Calculated properties

Crystal & Space group & Method & Bulk modulus B$_{0}$ [GPa] \\
\hline
Sc4BiSe2 & Cmcm & r2SCAN & 78 \\